First-principles data

Ag6ZnAl3 [P21/m] by DFT (r2SCAN) → Ag-4d N(EF) per eV per Ag atom 0.050, Zn-3d N(EF) per eV per Zn atom 0.006, Al-3p N(EF) per eV per Al atom 0.34